Calculated properties

Task: estimate the DFT-r2SCAN result for the (10-1) surface of Ga5Al3GeO14 [C2/m].
Answer: E_surf 1.21 J/m2

Task: estimate the DFT-r2SCAN result for the (131) face of monoclinic Ti4Ta2C5 (titanium tantalum carbide) [C2/m, monoclinic].
Answer: E_surf 2.12 J/m2

Q: What does DFT-r2SCAN give for the (001) face of monoclinic Y9Co8Ga7 intermetallic [Pm, monoclinic]?
A: The E_surf is 1.29 J/m2.

Q: What does DFT-PBEsol give for the (11-22) face of hexagonal Mg2Cu3Be intermetallic [P6_3/mmc, hexagonal]?
A: The E_surf is 1.57 J/m2.

Q: What does DFT-r2SCAN give for the (010) face of orthorhombic Li4Ir3Al5 intermetallic [Imm2, orthorhombic]?
A: The E_surf is 1.28 J/m2.

Q: What does DFT-r2SCAN give for the (10-11) face of rhombohedral Mo3S3Br [R-3, rhombohedral]?
A: The E_surf is 0.34 J/m2.

Q: What does DFT-PBEsol give for the (102) face of tetragonal BeAl2C2 (beryllium aluminum carbide) [I-42d, tetragonal]?
A: The E_surf is 2.21 J/m2.

Q: What does DFT-r2SCAN give for the (130) surface of Ti4SiN2 [Cmcm]?
A: The E_surf is 1.69 J/m2.